Calculated properties

Crystal, Space group, Theory, DD-r²SCANH E_g(min. direct) − E_g(fundamental) [eV]
orthorhombic Cs3SbSe4, #62, DD-r2SCANH with spin-orbit coupling, 0.00
rhombohedral Ga5Al3SiO14, #146, DD-r2SCANH with spin-orbit coupling, 0.10
cubic ordered Mg0.25Cd0.75Se, #215, DD-r2SCANH with spin-orbit coupling, 0.00
orthorhombic Tl2LaCl5, #62, DD-r2SCANH with spin-orbit coupling, 0.00